r2SCAN+rVV10 run on 5-atom Mo cluster on bare β-Si3N4(0001), lowest form found, unreacted with the surface (remark: this method missed its lab check; includes a change of depth between the clusters; the surface is metastable, as it has a lower form; the flat form isn't level) finished: energy required to break up into separate 3- and 2-atom clusters on the surface = -1.16 eV